Computed values

orthorhombic Na₂PtSe₂ (space group Cmc2₁), magnesium substitutional on sodium (Mg_Na), site 4a at 0 0.06 0, in the growth that favours it most / r2SCAN with HSE06 band edges / defect formation energy of the +1 charge state for EF at the valence band edge: -0.03 eV / defect formation energy of the -1 charge state for EF at the valence band edge: 3.12 eV
Ba2Zr7O16 (space group R-3), interstitial O / r2SCAN with HSE06 band edges (remark: further charges may be stable) / E_ZPL (electron capture, initial charge -1): 3.13 eV / relaxation energy for electron capture in charge state -1: 1.38 eV / average phonon energy for electron capture in charge state -1: 63 meV / lower limit of the Huang-Rhys parameter for electron capture at q = -1: 21.9 / classical electron capture barrier ΔEb (initial charge -1): 0.55 eV / luminescence peak if a centre of charge -1 captures an electron radiatively: 1.75 eV
rock-salt lead monotelluride (space group Fm3̄m), tellurium-on-lead antisite defect (Te_Pb), in the growth that favours it most / r2SCAN+rVV10 with HSE06 band edges (remark: further charges may be stable) / formation energy with the Fermi level at midgap: 1.05 eV
zinc-blende ZnS (space group F-43m), vacancy of Zn next to interstitial H / HSE06 hybrid DFT (remark: the host may rearrange around v_Zn–H_i(+1)) / metastable (+/0) level relative to the valence band maximum: 0.66 eV / metastable (+/0) level's depth below the conduction band minimum: 2.71 eV
Ag2HfTe3 (space group P21/m) / HSE06 hybrid DFT / calculated monolayer bandgap Eg: 0.75 eV
tetragonal NbSiSb (space group P4/nmm), (100) face, NbSiSb termination above NbSiSb / r2SCAN meta-GGA / WF: 4.33 eV
zinc-blende indium monophosphide (space group F4̄3m), titanium substitutional on indium (Ti_In) / r2SCAN+rVV10 with HSE06 band edges / number of singly occupied orbitals in the +1 charge state: 0.00 / number of singly occupied orbitals in the 0 charge state: 1
rhombohedral Ba₆SrZr(BO₃)₆ (space group R3̄), lithium substitutional on strontium (Li_Sr), in the growth that favours it most / r2SCAN with HSE06 band edges (remark: further charges may be stable) / defect formation energy of the 0 charge state for EF at the valence band edge: 2.08 eV / defect formation energy of the -1 charge state for EF at the valence band edge: 3.60 eV
trigonal BiCoSeO₆ (space group P3̄1c), (101̄2) face, 3 O termination above O / r2SCAN+U / surface energy per unit area: 0.86 J/m²
cubic zinc monoselenide, complex formed by a selenium-site vacancy and a lithium substitutional on zinc (V_Se–Li_Zn) / r2SCAN meta-GGA / (+/−) level relative to the valence band maximum: 1.31 eV
orthorhombic Rb₂Pd₃Se₄ (space group Fddd), palladium-on-rubidium antisite defect (Pd_Rb) / r2SCAN+rVV10 with HSE06 band edges (remark: further charges may be stable) / (0/−) level relative to the valence band maximum: 0.71 eV / (0/−) level's depth below the conduction band minimum: 0.92 eV
monoclinic CsPbAsO₄ (space group P2₁/m), hydrogen interstitial (Hᵢ), in the growth that favours it most / r2SCAN with HSE06 band edges (remark: further charges may be stable) / formation energy with the Fermi level at midgap: 0.85 eV
YRuO4 (space group P21/c), (001) surface, ending in RuO over O, from the bulk band edges / HSE06 hybrid DFT / conduction band minimum below the vacuum level: 5.13 eV
tetragonal CaB₂C₂ (space group I4/mcm), carbon-on-boron antisite defect (C_B), in the growth that favours it most / r2SCAN with HSE06 band edges / formation energy with the Fermi level at midgap: 0.14 eV
tetragonal ordered Cd₀.₅Zn₀.₅Se (space group I4̄2d), lithium substitutional on zinc (Li_Zn) / HSE06 hybrid DFT (remark: further charges may be stable) / (+/−) level relative to the valence band maximum: 0.10 eV / (+/−) level's depth below the conduction band minimum: 1.80 eV
In4Se5S (space group C2/m), (401) surface, ending in half a plane of Se2S over In / r2SCAN+rVV10 / S surface-atom displacement along the outward normal, referenced to the slab center: -0.11 Å / Se surface-atom displacement along the outward normal, referenced to the slab center: 0.01 Å
MnSe2O5 (space group C2/c), (11-1) surface, ending in O over Se, from the bulk band edges / r2SCAN+U / E_vac − E_VBM: 5.49 eV
zirconium(IV) oxide, diffusion of interstitial gallium, monoclinic, +3 charge state / HSE06 hybrid DFT (remark: this method missed its lab check) / migration energy within the (1 0 0) plane: 2.28 eV
MgZnO2 (space group P3m1), Zn on Mg's site, in the growth that favours it most / r2SCAN with HSE06 band edges (remark: Its formation energy is below zero at every Fermi level, so either the crystal takes up this defect in bulk, or a competing phase that would limit it isn't listed) / defect formation energy of the 0 charge state for EF at the valence band edge: -0.13 eV
CaCN2 (space group R-3m), S on N's site / r2SCAN with HSE06 band edges / number of singly occupied orbitals in the +1 charge state: 0.00 / number of singly occupied orbitals in the 0 charge state: 1 / number of singly occupied orbitals in the -1 charge state: 0.00
monoclinic Cu₂ZnIn₂S₅ (space group Cm), chromium substitutional on zinc (Cr_Zn) / r2SCAN with HSE06 band edges / E_ZPL (electron capture, initial charge +1): 0.70 eV / relaxation energy for electron capture in charge state +1: 0.15 eV / average phonon energy for electron capture in charge state +1: 34 meV / lower limit of the Huang-Rhys parameter for electron capture at q = +1: 4.4 / classical electron capture barrier ΔEb (initial charge +1): 0.49 eV / luminescence peak if a centre of charge +1 captures an electron radiatively: 0.54 eV
tetragonal In₂GeTe (space group I4̄2d), (001) face, half a plane of In termination above GeTe / r2SCAN+rVV10 / In surface-atom displacement along the outward normal, referenced to the slab center: -1.31 Å
tetragonal barium manganese arsenide (space group I4/mmm), (101) face, half a plane of Ba termination above Mn, from the bulk band edges / HSE06 hybrid DFT / E_vac − E_VBM: 2.75 eV
orthorhombic rubidium molybdenyl iodate (space group Pna2₁), strontium substitutional on rubidium (Sr_Rb) / r2SCAN with HSE06 band edges (remark: further charges may be stable) / free-to-bound emission linewidth at room temperature (hole capture in charge state 0): 0.63 eV
hexagonal Sr₃SbBO₃ (space group P6₃/mmc), lithium substitutional on strontium (Li_Sr), site 4f at 1/3 2/3 0.61 / HSE06 hybrid DFT (remark: further charges may be stable) / (0/−) level relative to the valence band maximum: 0.62 eV / (0/−) level's depth below the conduction band minimum: 2.31 eV
orthorhombic C₅H₅AgClN₃O₃ (space group P2₁2₁2), nitrogen-site vacancy (V_N), site 4c at 0.07 0.65 0.17 / r2SCAN+rVV10 with HSE06 band edges / number of singly occupied orbitals in the +1 charge state: 0.00 / number of singly occupied orbitals in the 0 charge state: 1 / number of singly occupied orbitals in the -1 charge state: 0.00
orthorhombic GaTi₂V₂Se₈ (space group Imm2), (001) face, 2 Se termination above 2 Se and 2 Ti, from the bulk band edges / r2SCAN meta-GGA / conduction band minimum below the vacuum level: 5.12 eV
orthorhombic Y₃Co₂ (space group Pnnm), (110) face, Y termination above Y / r2SCAN meta-GGA / sphere-integrated magnetic moment of the topmost cobalt atoms: 1.08 Bohr magnetons
Ag7PS6 (space group P213), Ag vacancy, site 12b at 0.02 0.35 0.32, in the growth that favours it most / r2SCAN with HSE06 band edges / formation energy with the Fermi level at midgap: 0.17 eV
stibnite-type bismuth sulphide, bismuth-on-sulfur antisite defect (Bi_S), site 4c at 0.21 0.25 0.31 / HSE06 hybrid DFT (remark: further charges may be stable) / (3+/+) level relative to the valence band maximum: 1.10 eV / (3+/+) level's depth below the conduction band minimum: 0.89 eV / (+/−) level relative to the valence band maximum: 1.31 eV / (+/−) level's depth below the conduction band minimum: 0.68 eV
LaAs2 (space group P21/c), self-trapped electron / r2SCAN+rVV10 (remark: no self-trapped carrier was found) / self-trapping energy: 0.00 eV
double perovskite NiMnSc₂O₆ / r2SCAN+U / volume: 9.9 Å3/atom